formula  symmetry  system  theory  remark  result  experiment
HfTiO4  P21212  -  DFT-HSE06  -  calculated Eg 4.34 eV  HfTiO4 (orthorhombic, Pbcn): optical gap = 3.42 eV (film, annealed, indirect allowed transition, XPS Hf:Ti 0.38:0.62, optical absorption)
(116)-oriented Co2HfSi2 surface  I4/mmm  no spin  DFT-r2SCAN  -  workfunction 4.40 eV  -
(101)-oriented MgO6SrTaY surface  P2_1  -  DFT-r2SCAN  -  surface energy σ 1.50 J/m²  -
CuNi4O5  I4/m  -  r²SCAN+U  -  crystal density 6.80 g/cc; energy above the convex hull of competing phases 35 meV per atom  -
Ag8Be5Ge4Li2S20Si  C2  -  DFT-HSE06  -  calculated Eg 2.97 eV  -
AcBiO2Te  Cmcm  (110) surface  r²SCAN+rVV10  -  ionization potential (IP) 4.85 eV  -
AgSe2Tm  P-42_1m  -  DFT-r2SCAN  -  crystal density 7.62 g/cc; energy above the convex hull of competing phases -3 meV per atom  AgSe2Tm (orthorhombic, AgErSe2 type, P212121): density = 7.35 g/cm³ (X-ray density)
TaNi4Be  I4/mmm  -  DFT-r2SCAN  -  shear modulus μ 109 GPa; elastic modulus 281 GPa  -
B6Mo3Ni20  Fm-3m  -  DFT-PBEsol  -  atomic volume 9.8 A^3/atom  -
SnTe3  R-3m  -  DFT-r2SCAN  -  crystal density 6.60 g/cc; energy above the convex hull of competing phases 134 meV per atom; cohesive energy (E_coh) 2.52 eV per atom; DOS(EF) 0.63 per eV per atom  -
Al39HfN40  Cm  neutral N vacancy defect (Vac_N)  DFT-r2SCAN  -  vacancy-induced change in total magnetic moment 1 μ_B  -
Ga2SSe  P6_3mc  -  HSE06+D3  -  calculated Eg (direct) 2.18 eV; calculated energy gap including spin-orbit interaction 1.90 eV; crystal density 4.67 g/cc; energy above the convex hull of competing phases 12 meV per atom  -
CaCo7Si3  P4/nmm  -  DFT-r2SCAN  the magnetic order is undecided  net spin moment 0.81 μ_B/atom  -
Ag2O3  Fdd2  -  DFT-HSE06  -  calculated Eg (direct) 1.96 eV  -
LaO4W  Cmc2_1  -  DFT-r2SCAN  the magnetic order is undecided  maximum local magnetic moment 0.08 μ_B; saturation magnetization 0.03 T; abs((N_↑ − N_↓)/(N_↑ + N_↓)) at EF 2 %; energy by which FM order is favored over the best competing order -2 meV per magnetic atom  -
CoMnS2  I-42d  neutral S vacancy defect (Vac_S), S-rich  DFT-r2SCAN  -  E_f 4.49 eV  -